When Ba2 Se3 Zn1 (Pnma) is calculated with HSE, the electronic contribution to the dielectric constant is 5.45, the refractive index is 2.34, the birefringence is 0.056, the electronic zero-frequency reflectivity R(0) is 0.160 and the α_el is 25.2 Å³ per formula unit.
We ran HSE on Mg1 O3 V1 (Pnma) and found that its electronic contribution to the dielectric constant is 5.68, its refractive index is 2.38, its birefringence is 0.163, its electronic zero-frequency reflectivity R(0) is 0.167 and its α_el is 6.93 Å³ per formula unit.
When Ge1 O5 Pt1 Sr1 (C2/c) is calculated with r²SCAN (remark: has imaginary modes), the electronic contribution to the dielectric constant is 5.68, the refractive index is 2.38, the birefringence is 0.047, the electronic zero-frequency reflectivity R(0) is 0.167, the α_el is 15.0 Å³ per formula unit and the maximum polar-mode LO frequency ω_LO is 784 cm^-1.
We ran r²SCAN on tricalcium dinitride (Ia-3) and found that its electronic contribution to the dielectric constant is 5.37, its ε_0 − ε_∞ is 6.95, its refractive index is 2.32, its birefringence is 0.000, its electronic zero-frequency reflectivity R(0) is 0.158 and its α_el is 13.1 Å³ per formula unit.
We ran HSE on Li4 O18 (P2_1/c) and found that its electronic contribution to the dielectric constant is 3.04, its refractive index is 1.74, its birefringence is 0.263, its electronic zero-frequency reflectivity R(0) is 0.074 and its α_el is 30.1 Å³ per formula unit.
We ran HSE on RbNaO (P4/nmm) and found that its electronic contribution to the dielectric constant is 2.98, its refractive index is 1.73, its birefringence is 0.026, its electronic zero-frequency reflectivity R(0) is 0.071 and its α_el is 5.07 Å³ per formula unit.
We ran HSE on Cs1 O7 P2 Ti1 (P2_1/c) and found that its electronic contribution to the dielectric constant is 2.75, its refractive index is 1.66, its birefringence is 0.046, its electronic zero-frequency reflectivity R(0) is 0.061 and its α_el is 14.3 Å³ per formula unit.
We ran HSE on bismuth orthotantalate (P-1) and found that its electronic contribution to the dielectric constant is 5.20, its refractive index is 2.28, its birefringence is 0.104, its electronic zero-frequency reflectivity R(0) is 0.152 and its α_el is 11.4 Å³ per formula unit.
When C4H6O7Sr (P2_1) is calculated with r²SCAN and r²SCAN+rVV10, the electronic contribution to the dielectric constant is 2.47, the ε_0 − ε_∞ is 2.65, the refractive index is 1.57, the birefringence is 0.035, the electronic zero-frequency reflectivity R(0) is 0.049 and the α_el is 13.8 Å³ per formula unit.
When Ga2 O6 Te1 Zn1 (C2/c) is calculated with r²SCAN, the electronic contribution to the dielectric constant is 4.32, the ε_0 − ε_∞ is 10.7, the refractive index is 2.08, the birefringence is 0.118, the electronic zero-frequency reflectivity R(0) is 0.123 and the α_el is 15.1 Å³ per formula unit.
When Ba1 Cu1 La1 O4 (I4mm) is calculated with r²SCAN and HSE06, the electronic contribution to the dielectric constant is 7.46, the ε_0 − ε_∞ is 17.6, the refractive index is 2.73, the birefringence is 0.135, the electronic zero-frequency reflectivity R(0) is 0.215 and the α_el is 16.0 Å³ per formula unit.
When F6 Mn1 Ni2 (P-31m) is calculated with r²SCAN+U and HSE06, the electronic contribution to the dielectric constant is 2.42, the ε_0 − ε_∞ is 3.48, the refractive index is 1.56, the birefringence is 0.034, the electronic zero-frequency reflectivity R(0) is 0.047 and the α_el is 8.06 Å³ per formula unit.
We ran r²SCAN+U and HSE06 on Ba3MnSn2O9 (P-3m1) and found that its electronic contribution to the dielectric constant is 5.07, its ε_0 − ε_∞ is 17.1, its refractive index is 2.25, its birefringence is 0.019, its electronic zero-frequency reflectivity R(0) is 0.148 and its α_el is 27.5 Å³ per formula unit.
We ran HSE on O6 Rb1 Te2 Y1 (Pnma) and found that its electronic contribution to the dielectric constant is 3.18, its refractive index is 1.78, its birefringence is 0.086, its electronic zero-frequency reflectivity R(0) is 0.079 and its α_el is 18.3 Å³ per formula unit.
When In2 S2 Te2 Zn1 (P1) is calculated with HSE, the electronic contribution to the dielectric constant is 6.88, the refractive index is 2.62, the birefringence is 0.153, the electronic zero-frequency reflectivity R(0) is 0.201 and the α_el is 31.5 Å³ per formula unit.
We ran HSE on potassium tetrafluoromanganate(III) (P2_1/c) and found that its electronic contribution to the dielectric constant is 2.25, its refractive index is 1.50, its birefringence is 0.018, its electronic zero-frequency reflectivity R(0) is 0.040 and its α_el is 6.00 Å³ per formula unit.